According to HSE06, Ru7SSi8 (P1, No. 1) (dopants on mutually distant sites) (remark: doubtful: it includes the strain energy of another functional's geometry) has a defect–defect interaction energy (negative if attractive) of -0.738 eV. At the PET-OMat-S (machine-learned potential) level, InSn5O3F3Br3 (P1, No. 1) (intermediate pair configuration) shows a defect–defect interaction energy (negative if attractive) of -0.101 eV.